Simulation summary

We ran r2SCAN+rVV10 on the etch step (*O)2SiF2 + CHF3(g) → (*O)SiF3 + *OCHF2 (CHF3 breaking the Si-O back bond; once the site has reacted with 1 HF) on (101) face of low cristobalite (SiO₂) bearing 4.9 F atoms per nm² (in-plane cell area of 1.63 nm²) (remark: charges from the smooth valence density) and found that its summed Bader partial charge of the atoms supplied by the gas (transition state) is -0.05 e and its q_Bader summed over the atoms from the gas (adsorbed product state) is -0.25 e.